Simulation summary

α-cristobalite SiO2(101) with 4.9 single silanols per nm², recoil ejection of OH from the surface, kick along the outward normal to the group OH as a whole, which has 1 O-Si bond to the surface and whose O lies 0.18 Å below the highest atom, 1.63 nm² cell at 0 K
functional: r2SCAN molecular dynamics
remark: not checked against measurements
estimated outward translational kinetic energy of emitted OH far from the surface, given a recoil of 7.357 eV: 0.24 eV
estimated outward translational kinetic energy of emitted OH far from the surface, given a recoil of 8.91 eV: 2.06 eV